scandium manganese nickel germanide ScMnNiGe2 (I-4m2, #119) by r²SCAN => magnitude of e²qQ/h at the Mn site 4.01 MHz, highest zero-field quadrupole resonance frequency of the Mn nuclei 1.11 MHz, electric field gradient Vzz at Ni 2.25 ×10²¹ V/m², EFG asymmetry parameter η at the Ni site 0.47, magnitude of e²qQ/h at the Ni site 8.80 MHz, highest zero-field quadrupole resonance frequency of the Ni nuclei 4.55 MHz
RbNaBiF6 (P-31c) by r²SCAN shifted to the HSE06 gap => refractive index perpendicular to the c axis at 589 nm 1.51, refractive index at 589 nm for light polarized along c 1.49